First-principles data

When an O atom (neighbours Ga at 1.82 Å (which has 4 O), Zn at 1.95 Å (4 O), In at 2.08 Å (5 O)) in InGaZnO<sub>4</sub> in a low-density amorphous state at 4.75 g/cm³ (quenched sample no. 4, free of defects) is calculated with HSE06 ΔSCF on r2SCAN geometries (remark: not checked against measurements; a learned potential made the glass), the oxygen 1s core-level binding energy minus its mean value in the film without defects is 0.18 eV.

We ran optB88-vdW//rev-vdW-DF2 on NO on the Sc/Si-terminated ScSi(010) surface (c < a < b setting) (remark: the same calculation in rev-vdW-DF2 missed its lab check) and found that its chemisorption or physisorption energy (negative if bound) is -3.59 eV and its E<sub>f</sub> [NH<sub>3</sub>(g)/H<sub>2</sub>O(g)/H<sub>2</sub>(g) reference] is 0.51 eV.

When the Ga<sub>Si</sub> defect in low quartz (silicon(IV) oxide) (net charge +1, spin quantum number 1, approx. C1 local symmetry) is calculated with r2SCAN on HSE06 geometries (remark: HSE06, which gave the structure, may spread the hole too far), the total spin population on the Ga atoms is -0.01 electrons, the total spin population on the O atoms is 2.06 electrons and the total spin population on the Si atoms is -0.04 electrons.

When a Cl atom (bonded to Si of the surface; one of 2 alike) of reacted HfCl4 (split into Cl2Hf (on Si) and 2 × Cl (on Si)) on bare Si(100) p(2×2) surface with tilted dimers (adsorption density 0.85 nm⁻²) is calculated with r2SCAN ΔSCF on r2SCAN+rVV10 geometries (remark: its lab check passed, but had no case like this; other products may be lower), the Cl 2p3/2 core-level binding energy (CLBE, from the surface's pre-adsorption vacuum level, aligned to one measured peak) is 203.92 eV.

We ran r2SCAN on r2SCAN+rVV10 geometries on a C atom (in C4F5; bonded to F and 2 C, and to Ru of the surface; one of 2 alike) of reacted hexafluorobutadiene (split into F (on Ru) and C4F5 (on O and Ru)) on Ru(0001)-p(2×2)-O (θ = 1/4, hcp sites) (adsorption density 0.99 nm⁻²) (remark: other products may be lower) and found that its C Bader charge (ground state) is 0.47 e, its C Bader charge (core-hole state, incl. hole charge) is -0.39 e, its ΔN<sub>Bader</sub> of the adsorbate (core-hole state minus ground state, overestimates charge transfer) is 0.92 and its peak-to-peak variation of the initial-state carbon 1s shift among like atoms is 0.18 eV.

We ran r2SCAN on interstitial C in monoclinic HfO2 (P21/c) (net spin 1 μB at charge -1 and 0 μB at charge -2, in a metastable form at charge -1) (remark: one charge is never the lowest (negative U); the host also self-traps holes; from an extrapolated curve; such barriers missed their lab check, and real ones can be far lower) and found that its classical hole capture barrier at charge -2 from the configuration coordinate diagram is 0.75 eV.